Computed values

Formula	Symmetry	Method	Remark	Result
(11-22) hexagonal TaAu2 surface	P6/mmm, No. 191	r2SCAN+rVV10	-	E_surf 2.10 J m⁻²
(311) orthorhombic Be7GeN6 surface	C222, No. 21	r2SCAN	may be polar	E_surf 2.04 J m⁻²
tetragonal Mg2Cu3Al8Ge2	I4/mmm, No. 139	r2SCAN	-	ρ_calc 3.96 g/cm³; formation energy with respect to competing phases 37 meV/atom; cohesive energy per atom 3.61 eV/atom; DOS at EF 0.28 per eV per atom
monoclinic PbNd3Sn3TaO14	C2/c, No. 15	r2SCAN	-	E_f -2.71 eV/atom